Computed values

- MnTiO<sub>3</sub>-II, -2.25% equibiaxial strain in (0001), other strain components zero: DFT-PBEsol net spin moment 0.00 Bohr magnetons per atom
- Rb<sub>2</sub>MnNiF<sub>6</sub> in R3m, #160: PBE+U E<sub>f</sub> -2.83 eV atom⁻¹
- In<sub>4</sub>N<sub>3</sub>Sb in P3m1, #156, at 2 GPa: DFT (r2SCAN) mean atomic volume 19.3 A^3/atom
- Nb2Si3C5 in R3m: PET-OMAD-S (machine-learned potential) E<sub>f</sub> 0.05 eV atom⁻¹
- InAlO<sub>3</sub> in R3m, #160: AM05 C33 319.9 GPa, C44 102.7 GPa, ν<sub>H</sub> 0.298, longitudinal wave speed c<sub>L</sub> in a polycrystal 7.269 km/s, polycrystalline shear wave velocity 3.896 km/s, θ<sub>D</sub>^el 580.6 K
- HfZr<sub>2</sub>TiO<sub>8</sub> in C2/m, #12: LAK E<sub>f</sub> -3.71 eV atom⁻¹
- Hf<sub>2</sub>Nb<sub>2</sub>CrN<sub>5</sub> in R3m, #160, under biaxial strain of -1.5% in the (0001) plane: DFT-PBEsol relative change in the (0001) interplanar spacing 1.458 %
- Bi2Sb2Te3Se3, sheet, -0.8% biaxial strain in its plane: DFT-PBE ionization potential 5.25 eV